Computed values

Q: What does harmonic transition-state theory on RPBE//rev-vdW-DF2 give for the reaction EtCpH* → (EtCp)* + H* on Si-terminated IrSi(011) (axes b < a < c) (EtCpH: 1-ethylcyclopentadiene)?
A: The log₁₀ of the forward rate constant k_f (s⁻¹) at 200 °C is 6.5, the log₁₀ of the forward rate constant k_f (s⁻¹) at 300 °C is 7.6, the log₁₀ of the forward rate constant k_f (s⁻¹) at 400 °C is 8.5, the log10 of the reverse reaction rate per site in s⁻¹ at unit coverages and 300 °C is 7.8 and the log₁₀ of the surface reaction probability per collision from the gas phase at 300 °C is -7.6.

Q: What does DFT (r2SCAN) give for lutetium iridium silicide (LuIrSi) (#62) (r2SCAN-relaxed structure, b < a < c)?
A: The v_F (Fermi-surface average) is 3.92 ×10⁵ m/s.

Task: estimate the transition-state theory on optB88-vdW//r²SCAN+rVV10 result for the reaction O-H* + MoF6 → O-MoF5* + HF at a full inhibitor layer of ethanol (bound by EtOH + OH* → C2H5O* + H2O; 3.4 per nm²) on amorphous SiO2 with 4.1 OH per nm² (1.45 nm² cell, gas at 10 Pa) (remark: not checked against measurements; one patch of a glass that a learned potential made; the slab has a lower form; with estimated vibrations).
Answer: log10[k(400 °C)/s⁻¹] for the adsorbed precursor state reacting -0.3

Q: What does transition-state theory on rev-vdW-DF2//r²SCAN+rVV10 give for the reaction Ru(C6H6)(chd) → Ru(chd)* + C6H6* (and then C6H6 leaves to the gas; Ru(C6H6)(chd) = (benzene)(1,3-cyclohexadiene)ruthenium) on bare TiN(100) (1.16 nm² cell, gas at 10 Pa) (remark: this method missed its lab check on sticking probabilities; a higher saddle may lie on the way)?
A: The log10(k_rev/s⁻¹) at 250 °C is 3.8 and the log10 of the reactive sticking probability at 250 °C is 0.0.